First-principles data

GGA-PBEsol run on rhombohedral ordered Al0.5Ga1.5O3 (space group R3, No. 146), +3% biaxial strain parallel to (0001) finished: hole effective mass (harmonic mean over directions) = 1.618 m_0, strain energy = 23.80 meV per atom, average in-plane stress (tensile positive) = 13.30 GPa
MACE-MPA-0 (machine-learned potential) run on tetragonal Sr3Sc2O7 (space group I4/mmm, No. 139) finished: atomic volume = 14.8 Å^3/atom
r2SCAN+SOC run on orthorhombic NbAs (space group Cmcm, No. 63) finished: formation energy from the elements = -0.72 eV per atom
GGA-PBEsol run on In4GaAs3P2 (space group Imm2) finished: formation energy from the elements = -0.03 eV per atom